DFT results

tetragonal LiCr$_2$O$_4$ (space group No. 91) by r2SCAN+U => density 4.28 g/cc, E$_{hull}$ (compound itself excluded from the hull) 88 meV/atom
tetragonal MgMn$_3$CoNi$_3$ (space group No. 99) by r2SCAN meta-GGA => density 7.04 g/cc, E$_{coh}$ 3.98 eV per atom, electronic density of states at the Fermi level N(E$_F$) 0.22 per eV per atom
K3CoO2 (space group P42/mnm) by r2SCAN meta-GGA => density 2.70 g/cc, E$_{hull}$ (compound itself excluded from the hull) 8 meV/atom, E$_{coh}$ 3.36 eV per atom
orthorhombic FeNi$_3$B$_5$ (space group No. 63) by r2SCAN meta-GGA => density 6.74 g/cc, E$_{hull}$ (compound itself excluded from the hull) 72 meV/atom, E$_{coh}$ 5.66 eV per atom, electronic density of states at the Fermi level N(E$_F$) 0.29 per eV per atom
orthorhombic KCu$_3$I$_4$ (space group No. 23) by r2SCAN+rVV10 => density 4.85 g/cc, E$_{coh}$ 2.88 eV per atom
Li12Si2B3 (space group P6/mmm) by GGA-PBE => density 1.20 g/cc, E$_{hull}$ (compound itself excluded from the hull) 83 meV/atom, E$_{coh}$ 2.88 eV per atom, electronic density of states at the Fermi level N(E$_F$) 0.14 per eV per atom
Cs5K4As3 (space group P-3m1) by r2SCAN+rVV10 => density 3.93 g/cc, E$_{hull}$ (compound itself excluded from the hull) 13 meV/atom, E$_{coh}$ 1.86 eV per atom
orthorhombic BaSr$_2$O$_2$(O$_2$) (space group No. 71) by r2SCAN meta-GGA => density 5.08 g/cc, E$_{coh}$ 4.94 eV per atom
orthorhombic LiGe$_2$N$_3$ (space group No. 36) by r2SCAN meta-GGA => density 4.86 g/cc, E$_{hull}$ (compound itself excluded from the hull) -133 meV/atom, E$_{coh}$ 4.40 eV per atom
IrAsSe (space group P213) by r2SCAN meta-GGA => density 10.79 g/cc, E$_{hull}$ (compound itself excluded from the hull) 8 meV/atom, E$_{coh}$ 4.78 eV per atom [experiment: IrAsSe (pyrite-type derivative): density 10.97 g/cm³ (298 K, X-ray density)]
tetragonal BaFe$_2$Se$_4$ (space group No. 87) by r2SCAN+rVV10 => density 5.31 g/cc, E$_{hull}$ (compound itself excluded from the hull) -59 meV/atom, E$_{coh}$ 4.28 eV per atom
monoclinic InBr$_3$ (space group No. 12) by r2SCAN+rVV10 => density 4.76 g/cc, E$_{hull}$ (compound itself excluded from the hull) -202 meV/atom, E$_{coh}$ 2.78 eV per atom [experiment: density 4.74 g/cm³ (monoclinic), cohesive energy 2.59 eV per atom (heats of formation)]
Heusler ScNi$_2$Sn by GGA-PBE => density 7.58 g/cc, E$_{hull}$ (compound itself excluded from the hull) -26 meV/atom, E$_{coh}$ 4.75 eV per atom, electronic density of states at the Fermi level N(E$_F$) 0.64 per eV per atom
monoclinic BaAl$_2$O(BO$_3$)$_2$ (space group No. 8) by r2SCAN meta-GGA => density 3.05 g/cc, E$_{hull}$ (compound itself excluded from the hull) 32 meV/atom, E$_{coh}$ 6.50 eV per atom
monoclinic FeHPO$_3$ (space group No. 4) by r2SCAN+U => density 2.81 g/cc, E$_{hull}$ (compound itself excluded from the hull) 50 meV/atom
monoclinic Li$_3$Co$_4$Cr$_3$O$_{10}$ (space group No. 5) by r2SCAN+U => density 5.26 g/cc, E$_{hull}$ (compound itself excluded from the hull) 35 meV/atom
tetragonal Ti$_5$FeGe$_2$ (space group No. 115) by GGA-PBEsol => density 6.34 g/cc, electronic density of states at the Fermi level N(E$_F$) 1.45 per eV per atom
tetragonal TaMn$_6$Ir$_6$ (space group No. 139) by r2SCAN meta-GGA => density 15.06 g/cc, E$_{hull}$ (compound itself excluded from the hull) 52 meV/atom, E$_{coh}$ 5.85 eV per atom, electronic density of states at the Fermi level N(E$_F$) 0.62 per eV per atom
SnB4O7 (space group Pmn21) by r2SCAN meta-GGA => density 4.44 g/cc, E$_{hull}$ (compound itself excluded from the hull) -1 meV/atom, E$_{coh}$ 6.36 eV per atom [experiment: density 4.44 g/cm³ (β, calculated from X-ray cell)]
orthorhombic MnCoGe (space group No. 62) by r2SCAN meta-GGA => density 7.96 g/cc, E$_{hull}$ (compound itself excluded from the hull) 21 meV/atom, E$_{coh}$ 4.17 eV per atom
hexagonal ordered Rb$_{0.5}$Li$_{0.5}$SbO$_3$ (space group No. 193) by r2SCAN+rVV10 => density 4.56 g/cc, E$_{coh}$ 4.36 eV per atom
EuOs2As2 (space group I4/mmm) by r2SCAN meta-GGA => density 11.82 g/cc, E$_{hull}$ (compound itself excluded from the hull) 197 meV/atom, E$_{coh}$ 5.26 eV per atom, electronic density of states at the Fermi level N(E$_F$) 0.52 per eV per atom
NaLiV2Cl6 (space group P312) by GGA-PBE => density 2.58 g/cc, E$_{hull}$ (compound itself excluded from the hull) 22 meV/atom, E$_{coh}$ 3.66 eV per atom
TmPtSb (space group F-43m) by GGA-PBE => density 11.43 g/cc, E$_{hull}$ (compound itself excluded from the hull) -180 meV/atom, electronic density of states at the Fermi level N(E$_F$) 0.00 per eV per atom
KNaCrO4 (space group P-3) by r2SCAN meta-GGA => density 2.54 g/cc, E$_{hull}$ (compound itself excluded from the hull) 39 meV/atom, E$_{coh}$ 4.47 eV per atom
NaBa11Nd6Zn36 (space group Imm2) by r2SCAN meta-GGA => density 5.83 g/cc, E$_{hull}$ (compound itself excluded from the hull) 20 meV/atom, electronic density of states at the Fermi level N(E$_F$) 0.68 per eV per atom
tetragonal PbSnF$_4$ (space group No. 129) by GGA-PBE => density 6.16 g/cc, E$_{hull}$ (compound itself excluded from the hull) 32 meV/atom, E$_{coh}$ 4.08 eV per atom [experiment: density 6.57 g/cm³ (tetragonal, X-ray density)]
monoclinic AlSbBr$_6$ (space group No. 12) by r2SCAN+D4 => density 3.70 g/cc, E$_{hull}$ (compound itself excluded from the hull) 6 meV/atom
hexagonal Zr$_3$MnSb$_5$ (space group No. 193) by r2SCAN meta-GGA => density 7.60 g/cc, E$_{hull}$ (compound itself excluded from the hull) 210 meV/atom, E$_{coh}$ 4.09 eV per atom, electronic density of states at the Fermi level N(E$_F$) 0.63 per eV per atom
tetragonal Na$_2$ZnSiS$_4$ (space group No. 82) by r2SCAN+rVV10 => density 2.58 g/cc, E$_{coh}$ 3.75 eV per atom
hexagonal BiW$_3$O$_9$ (space group No. 191) by r2SCAN meta-GGA => density 8.36 g/cc, E$_{hull}$ (compound itself excluded from the hull) 75 meV/atom, E$_{coh}$ 6.05 eV per atom, electronic density of states at the Fermi level N(E$_F$) 0.44 per eV per atom
cubic Mg$_2$NiSn (space group No. 216) by GGA-PBE => density 5.25 g/cc, E$_{coh}$ 2.78 eV per atom, electronic density of states at the Fermi level N(E$_F$) 0.42 per eV per atom